* AlB2N2P [P3m1, no. 156], +0.75% (0001) biaxial strain: PET-OMat-S (machine-learned potential) V/N 9.7 Å³/atom
* VWSi [F-43m]: DFT-r2SCAN V/N 17.0 Å³/atom